Calculations on the band of the antisymmetric deformation of CH3 bonded to N (the lower in wavenumber of 2 such; 2 modes per cell) at the reacting site before the step SiMe3* → SiMe2* + Me* (earlier: SiMe3(NMe2) dissociates at its bond to NMe2) on bare Ir(111) (1.0 nm² cell) with r²SCAN+rVV10 (remark: such values missed their lab check in r2SCAN+rVV10) yield a harmonic band position averaged over modes with intensities as weights of 1401 cm^-1 and a harmonic wavenumber after deuteration (H → D) of 1007 cm^-1. Calculations on an O atom (bonded to 3 Ga; 2.68 Å from the defect) (the higher in shift of 2 such) at an O vacancy holding one H (charge +1; as H on metal; the missing O was bonded to 1 In and 2 Ga; nearest metals Ga at 1.8 Å, Ga at 1.9 Å, In at 2.4 Å, Ga at 3.2 Å and Ga at 3.5 Å) in amorphous In-Ga-Zn oxide (In:Ga:Zn = 1:4:1) with DFT (r2SCAN) (remark: not checked against measurements; a learned potential made the glass; without the cell's charged background, about 0.2 eV higher per unit of positive charge; with the core hole its sign may differ) yield an O 1s BE shift (initial state only) vs. mean O BE of the defect-free film of 0.89 eV and an initial-state O 1s core-level binding energy shift relative to the same atom in the defect-free structure of 0.16 eV. Calculations on an In atom (bonded to 6 O; 3.52 Å from the defect) at interstitial H (charge -1; as H on metal; nearest metals Ga at 1.5 Å, Ga at 2.2 Å, Ga at 2.6 Å, Ga at 3.2 Å and Ga at 3.3 Å) in a-InGaO (In:Ga = 1:5) with HSE06 on r²SCAN geometries (remark: such values missed their lab check, which had only other elements; a learned potential made the glass; usually not the lowest form at this charge) yield an indium-115 quadrupolar coupling C_Q of 202 MHz. Calculations on manganese substituted on an Mo site at the coincidence interface of tetragonal MoSi2(110) with O-terminated low (α) quartz SiO2(0001) (solute coverage 1 atom per 1.59 nm², 9:7 coincidence cell, 19° rotation, SiO2 strained 4.4% and 4%) with DFT (r2SCAN) (remark: this method missed its lab check; an idealized interface, with no sites tried inside the SiO2; the partner has distorted; the conductor would break within itself first; the fracture surfaces are metastable; the bare oxygen-rich face may have a lower form) yield a ΔW_sep per solute atom (Rice-Wang), solute on the MoSi2 fracture surface, negative for embrittlement of -0.33 eV and a change in interfacial work of separation ΔW_sep per area, solute on the MoSi2 side after fracture of -0.03 J/m^2. With RPBE//rev-vdW-DF2, we obtain for the SiH2Cl2* → SiHCl2* + H* step on Ni-terminated δ-Ni2Si(100), indexed with b < a < c, at an Cl precoverage of 5.7 nm⁻² (A = 1.05 nm²) (remark: the layer rearranges into a higher form than its reference, and a lower one may exist) an activation energy from the adsorbed reactant of 0.35 eV and a reverse activation energy relative to the separately adsorbed products of 0.44 eV. Calculations on the reaction Ni(CO)4 → Ni(CO)3* + CO (neutral ligand's displacement) on α-Al2O3(0001), hydroxylated, 15.3 bridging OH groups/nm² (surface supercell of 1.37 nm²) with rev-vdW-DF2//r²SCAN+rVV10 (remark: not checked against measurements) yield an adsorption energy before reaction (negative if bound) of -0.37 eV, a reaction energy from separated reactants to separated products of 0.40 eV, a reaction energy to the adsorbed product state, referenced to the separated reactants, before desorption of 0.35 eV and an energy cost of desorbing the gaseous product from the surface of 0.05 eV. With DFT (r2SCAN), we obtain for beryllium interstitial at the Ga-core 30-degree Shockley partial in GaAs [F-43m] (Burgers vector 1/6⟨112⟩, line along ⟨110⟩, glide plane (111), core structure: glide set, with its core atoms paired along the line, one defect per 16.0 Å of line) (remark: not checked against measurements) a +2/0 charge-state transition energy in the bulk crystal, away from the dislocation, referenced to the bulk valence band edge of 0.55 eV. Calculations on the etch step (*N)2SiF2 + Cl(g) → (*N)SiClF2 + *N• (Cl• breaking the Si-N back bond, from the Si side; once the site has reacted with 1 HF; the site also has a dative bond to *NH2) on β-Si3N4(0001) facet functionalized with F at 6.0/nm² and NH at 6.0/nm² (cell area 1.50 nm²) with HSE06-D3(BJ)//r²SCAN+rVV10 with a ωB97M-V cluster correction (remark: r2SCAN+rVV10 missed its lab check on barriers; any barrier to the etchant's arrival is left out; semilocal DFT tends to lower or remove radicals' barriers; the saddle covers only a later part of the step; the saddle may be that of another motion; without the halogen atom's spin-orbit coupling) yield a transition-state energy relative to the separated reactants of 0.12 eV. With r²SCAN on HSE06 geometries, we obtain for Hf on Al's site next to Sc on Al's site in wurtzite AlN [P63mc] (charge -1, spin 1, about Cs symmetry, nucleus: N with 2 Al at 1.80 Å, 1 Hf at 2.05 Å and 1 Sc at 2.15 Å, 2.05 Å from the atom with the most spin) a ¹⁴N quadrupole coupling constant e²qQ/h of -0.69 MHz and a spin-up minus spin-down electron count in the atom's Voronoi cell of 0.099 electrons. Calculations on an O vacancy with added 2 F near the interface of orthorhombic Hf0.5Zr0.5O2(100) on amorphous SiO2 (1.9 Å into the amorphous SiO2 from interface 1) with DFT (r2SCAN) (remark: one site in one model; not checked against measurements) yield a binding energy of 2 F relative to free atoms (positive = bound), in charge state 0 before and after of 9.43 eV, a binding energy (positive if bound) relative to 2 free F atoms (Fermi level at mid-gap of orthorhombic Hf0.5Zr0.5O2) of 9.43 eV and a binding energy (positive if bound) relative to 2 free F atoms (Fermi level at the CBM of orthorhombic Hf0.5Zr0.5O2) of 9.43 eV. With LAK on r²SCAN geometries, we obtain for an In atom (bonded to 6 O at 2.14 to 2.30 Å) in a-InZnO (In:Zn = 1:3) (defect-free, melt-quenched sample 7) (remark: such values missed their lab check, which had only other elements; a learned potential made the glass) an indium-115 quadrupolar coupling C_Q of -170 MHz. Calculations on the reaction OH* + NH3 → NH2* + H2O (surface group's replacement) on hydroxylated anatase TiO2(001), with 4.7 terminal OH per nm² (1.28 nm² cell) with r²SCAN+rVV10 (remark: not checked against measurements; a barrierless path may exist; the barrier may be largely the molecule's release from another site) yield an Ea (relative to the adsorbed state) of 1.16 eV, a transition-state energy relative to the separated reactants of 0.30 eV, a ΔE‡_rev (adsorbed products) of 0.15 eV and an overall reaction barrier, maximum energy rise from any state to a subsequent state, including product desorption of 1.66 eV. Calculations on TaF5/TaSi2(10-12) (Si termination, CH3 precoverage 6.5 nm⁻²) (A = 1.53 nm²) with optB88-vdW//rev-vdW-DF2 (remark: the same calculation in rev-vdW-DF2 missed its lab check on clean surfaces; the surface itself rearranges) yield a binding energy to the surface (negative if bound) of -0.59 eV. Calculations on monoclinic (P21/c) Hf0.5Zr0.5O2 with Ag on 6.25% of the cation sites and compensating vacancies on 4.69% of the O sites (stress-free, one quasi-random Hf15Zr15Ag2O61 cell) with DFT (r2SCAN) yield a direction-averaged clamped-strain static permittivity of 18.2, a minimum principal value of the static relative permittivity tensor at fixed strain of 15.6, a middle eigenvalue of the static dielectric tensor at fixed strain of 19.1 and a greatest principal value of the static relative permittivity tensor at zero strain change of 19.9. Calculations on the transition state in the aqueous oxidation of the Si-H bond of Si-H on the dimer of a nine-atom cage cut from Si(100) and capped with H (a cluster model of silicon) by H2SO5 (3 further explicit waters, etchant at 1 mol/L, its parts already together, one-step oxidation; at this point: Si-O forms, H-O forms, Si-H breaks, O-O breaks and H transfer) with ωB97M-V/SMD//B3LYP-D4 (remark: probably too high, as this functional overestimates saddles with a long O-O bond) yield a Si-H Wiberg bond order (bond to the leaving group) of 0.66, a central Si atomic charge (IAO) of 0.07 e, an IAO atomic charge on the departing H atom of 0.02 e and a Si-O Wiberg bond order (forming bond) of 0.10. Calculations on P migration by the interstitial mechanism in HfN [Fm-3m] (at rest P takes a site of N and pushes that atom out) with r²SCAN + harmonic transition-state theory (remark: not checked against measurements; the small cell strains the interstitial, raising its energy; the small cell strains the saddle, raising its energy; most of the impurity would be trapped at vacancies, so a measured diffusivity would be lower) yield a log₁₀[D(100 °C)/(m² s⁻¹)] of -49.7, a log₁₀[D(400 °C)/(m² s⁻¹)] of -30.4, a log₁₀[D(800 °C)/(m² s⁻¹)] of -21.4, an apparent activation energy of the diffusion coefficient at 400 °C of 3.21 eV and a base-10 logarithm of the Arrhenius prefactor for diffusion in m²/s at 400 °C of -6.4.